We ran transition-state theory on PBEsol with r²SCAN+rVV10's prefactor on an isolated Sn adatom on the clean p(2×2) buckled-dimer Si(100) surface (remark: the same calculation in r2SCAN+rVV10 missed its lab check on barriers; probably depends on the cell's size; assumes that the spin changes freely along the path) and found that its k_hop,2 per path, second-easiest direction (T = 25 °C) is 5500 s⁻¹, its k_hop,2 per path, second-easiest direction (T = 100 °C) is 340000 s⁻¹, its k_hop,2 per path, second-easiest direction (T = 250 °C) is 3.6e+07 s⁻¹ and its k_hop,2 per path, second-easiest direction (T = 400 °C) is 4.9e+08 s⁻¹.